Sc<sub>3</sub>Zn<sub>2</sub>In (P4/mmm, no. 123), (101) face, slab thickness = 9.5 Å by r2SCAN+SOC → DOS within ~0.2 eV of E<sub>F</sub> 0.893 states/eV per atom
ordered Ta<sub>0.5</sub>Nb<sub>2.5</sub>W (I4/mmm, no. 139), (100) face, slab thickness = 6.9 Å by HISS → DOS within ~0.2 eV of E<sub>F</sub> 0.878 states/eV per atom
TiMoAlC (P6<sub>3</sub>mc, no. 186) by r2SCAN+SOC → DOS within ~0.2 eV of E<sub>F</sub> 0.437 states/eV per atom
ZrTe<sub>2</sub> (C2/m, no. 12), (010) face, slab thickness = 7.7 Å by optB88-vdW → DOS within ~0.2 eV of E<sub>F</sub> 0.617 states/eV per atom
BaCu (R-3m, no. 166), (11-20) face, slab thickness = 6.6 Å by rev-vdW-DF2 → DOS within ~0.2 eV of E<sub>F</sub> 0.735 states/eV per atom
SrScP (P4/nmm), (100) surface, 16.6 Å film by DFT (r2SCAN) → DOS within ~0.2 eV of E<sub>F</sub> 0.756 states/eV per atom
La<sub>3</sub>FeGa<sub>3</sub>Ge<sub>2</sub> (P-62m, no. 189), (10-10) face, slab thickness = 12.3 Å by r2SCAN+rVV10 (remark: doubtful) → DOS within ~0.2 eV of E<sub>F</sub> 0.252 states/eV per atom
RuB (P6<sub>3</sub>/mmc, no. 194), (10-10) face, slab thickness = 9.8 Å by HSE12s → DOS within ~0.2 eV of E<sub>F</sub> 0.223 states/eV per atom
Co<sub>5</sub>Ge<sub>3</sub> (P6<sub>3</sub>/mcm, no. 193), (10-11) face, slab thickness = 5.6 Å by hybrid DFT (HSE06) → DOS within ~0.2 eV of E<sub>F</sub> 0.211 states/eV per atom, spin polarization near E<sub>F</sub> 6.34 %, highest spin moment of any atom 1.969 Bohr magnetons
Hf<sub>5</sub>MoN<sub>6</sub> (P-62m, no. 189), (10-10) face, slab thickness = 9.2 Å by hybrid DFT (HSE06) → DOS within ~0.2 eV of E<sub>F</sub> 0.288 states/eV per atom
BaIrAs2 (Cmcm), (001) surface, 9.0 Å film by DFT (r2SCAN) → DOS within ~0.2 eV of E<sub>F</sub> 0.567 states/eV per atom
Zr<sub>2</sub>ZnC, (001) surface slab, approximately 9 Å thick, indexed in the ordered unit cell, with Cd on the outermost Zn sites by DFT (PBEsol) → DOS within ~0.2 eV of E<sub>F</sub> 0.560 states/eV per atom
Ru<sub>2</sub>Ir<sub>3</sub>Co<sub>2</sub> (C2/m, no. 12) by vdW-DF2 → DOS within ~0.2 eV of E<sub>F</sub> 1.243 states/eV per atom, spin polarization near E<sub>F</sub> -5.36 %, highest spin moment of any atom 1.280 Bohr magnetons
Pt<sub>5</sub>Pd<sub>3</sub> (P4/mmm, no. 123), (110) face, slab thickness = 9.8 Å by DFT (PBEsol) → DOS within ~0.2 eV of E<sub>F</sub> 1.828 states/eV per atom
FeNiZn<sub>2</sub> (P4/mmm, no. 123), (110) face, slab thickness = 7.4 Å by DFT (r2SCAN) → DOS within ~0.2 eV of E<sub>F</sub> 0.569 states/eV per atom, spin polarization near E<sub>F</sub> -36.44 %, highest spin moment of any atom 2.937 Bohr magnetons
TiSiSb (P4/nmm, no. 129), (100) face, slab thickness = 7.2 Å by DFT (r2SCAN) → DOS within ~0.2 eV of E<sub>F</sub> 0.641 states/eV per atom
CaNiPN (P4/nmm), (100) surface, 5.4 Å film by HSEsol → DOS within ~0.2 eV of E<sub>F</sub> 0.251 states/eV per atom
VWRu, (100) film, about 8 Å thick, with Os for the outermost Ru by DFT-LDA → DOS within ~0.2 eV of E<sub>F</sub> 0.991 states/eV per atom
Ti4MoBi (C2/m) by DFT (PBEsol) → DOS within ~0.2 eV of E<sub>F</sub> 0.697 states/eV per atom, VRH shear modulus G 62.36 GPa, polycrystalline Young's modulus (Hill) 161.5 GPa, Poisson's ratio (Hill) 0.295, v<sub>L</sub> (polycrystal) 5.191 km/s, isotropic aggregate V<sub>S</sub> 2.801 km/s
Ag2GaAl6 (C2/m) by hybrid DFT (HSE06) → DOS within ~0.2 eV of E<sub>F</sub> 0.299 states/eV per atom
Zr<sub>2</sub>TiNb<sub>2</sub>N<sub>5</sub> (I4mm, no. 107) by HSE12s (remark: doubtful) → DOS within ~0.2 eV of E<sub>F</sub> 0.349 states/eV per atom
NbAu<sub>2</sub> (P6/mmm, no. 191), (10-10) face, slab thickness = 8.0 Å by hybrid DFT (HSE06) → DOS within ~0.2 eV of E<sub>F</sub> 0.550 states/eV per atom
Hf<sub>2</sub>NbGa (P4/mmm, no. 123), (110) face, slab thickness = 9.7 Å by DFT (r2SCAN) → DOS within ~0.2 eV of E<sub>F</sub> 1.106 states/eV per atom
Ta4Mo3 (R-3m), (0001) surface, 6.5 Å film by HSE03 (remark: doubtful) → DOS within ~0.2 eV of E<sub>F</sub> 1.074 states/eV per atom